{"formula": "clean surface of InGaZnO₄ in the amorphous phase", "case": "surface Ga atom (bonded to 3 O, and to F of the adsorbate; 1.1 Å below the adsorbate-free surface's top heavy atom) beside intact adsorbed MoF6, adsorption density 0.86 nm⁻²", "xc": "r²SCAN ΔSCF on r²SCAN+rVV10 geometries", "remark": "its lab check passed, but had no case like this; one small patch, and a learned potential made the glass; partly dissociated, with a bond stretched by over 18%; its calibration, in a metal, may not carry over; a bond of the surface opens", "core-level Ga 2p3/2 binding energy (from the vacuum level of the adsorbate-free surface, calibrated to one measured line) [eV]": 1124.04}
{"formula": "GaN(10-10), with one F on each top Ga and one H on each top N", "case": "surface Ga atom (bonded to F and 3 N; 1.6 Å below the surface's top heavy atom; one of 6 alike)", "xc": "HSE06 ΔSCF on r²SCAN+rVV10 geometries", "remark": "its lab check passed, but had no case like this; its calibration, in a metal, may not carry over", "core-level Ga 2p3/2 binding energy (from the vacuum level, calibrated to one measured line) [eV]": 1124.05}